[HSE06] polar orthorhombic (Pca21) ZrO2 with Ti on 6.25% of the cation sites, stress-free, one quasi-random Zr30Ti2O64 cell (remark: not checked against measurements): calculated E_gap (counting any defect levels) = 4.80 eV
[r2SCAN] t-phase Hf0.5Zr0.5O2 (P42/nmc) with 6.25% Al (cation-site basis) and 1.56% compensating O vacancies (O-site basis), in-plane lattice fixed to the polar phase's (111) plane at +3% biaxial strain, most stable orientation of this phase, one Hf15Zr15Al2O63 special quasirandom structure (remark: not checked against measurements; the tetragonal cell is distorted, and is tetragonal only on average): calculated E_gap (counting any defect levels) = 4.60 eV
[HSE06 on r²SCAN+rVV10 geometries] B3-type AlN with cation-site occupancies of 12.5% Mg and 12.5% Sn, relaxed lattice parameters and positions (zero stress), one Al36Mg6Sn6N48 SQS, no configurational averaging (remark: this method missed its lab check): calculated E_gap (counting any defect levels) = 3.20 eV
[r²SCAN+rVV10] sphalerite-type Al0.75Sc0.25N with 6.25% Zn occupancy of the cation sites and a compensating vacancy fraction of 2.08% on the N sites, relaxed lattice parameters and positions (zero stress), one Al33Sc12Zn3N47 SQS, no configurational averaging (remark: the same calculation in HSE06 missed its lab check): calculated E_gap (counting any defect levels) = 0.89 eV
[LDA] W:HfO2, tetragonal P42/nmc, 6.25% cation-site substitution with 3.12% cation-site vacancies as charge compensation, relaxed lattice parameters and positions (zero stress), one Hf29W2O64 SQS, no configurational averaging (remark: not checked against measurements; the tetragonal cell is distorted, and is tetragonal only on average): calculated E_gap (counting any defect levels) = 2.80 eV
[HSE06 on r²SCAN+rVV10 geometries] B3-type AlN with cation-site occupancies of 25% Mg and 8.33% Mo, relaxed lattice parameters and positions (zero stress), one Al32Mg12Mo4N48 SQS, no configurational averaging (remark: this method missed its lab check): calculated E_gap (counting any defect levels) = 1.72 eV
[HSE06 on r²SCAN+rVV10 geometries] Lu-substituted wurtzite GaN (16.7% cation-site substitution), (0001) film, in-plane biaxial strain +2%, a single quasi-random Ga40Lu8N48 configuration (remark: this method missed its lab check): calculated E_gap (counting any defect levels) = 2.94 eV
[HSE06 on r²SCAN+rVV10 geometries] AcBbA BcCaB-stacked α-In2Se3 bilayer with the fourfold-coordinated sides facing inward, compressive normal stress of 2 GPa across the layers, letters run bottom to top, capital letters denote anions (remark: not checked against measurements; a layer's own planes slip at some shifts, so it may keep its form only by symmetry): calculated E_gap = 1.29 eV
[HSE06 on r²SCAN+rVV10 geometries] perovskite CaTiO3 supercell of 8 formula units with 1 Ti replaced by Mg and 1 O removed, most stable configuration found, fully relaxed cell, P1 symmetry (remark: not checked against measurements): calculated E_gap = 3.89 eV
[optB86b-vdW] vdW heterojunction of 1L SnS2 on 1L HfS2 with antiparallel AbC-BaC stacking order, sites labeled bottom to top, uppercase for anions and lowercase for cations, strained to the same lattice parameter (remark: not checked against measurements): calculated E_gap = 1.14 eV
[HSE06] AlN (wurtzite), Zn content 6.25% and Mo content 2.08% of cation sites, relaxed lattice parameters and positions (zero stress), one Al44Zn3MoN48 SQS, no configurational averaging (remark: this method missed its lab check): calculated E_gap (counting any defect levels) = 2.33 eV
[HSE06 on r²SCAN+rVV10 geometries] layered hexagonal Al0.67Sc0.33N (layers constrained to be planar) doped with 12.5% Be on the cation sublattice and charge-compensated by 4.17% vacancies on the N sublattice, relaxed lattice parameters and positions (zero stress), one Al26Sc16Be6N46 SQS, no configurational averaging (remark: this method missed its lab check): calculated E_gap (counting any defect levels) = 1.60 eV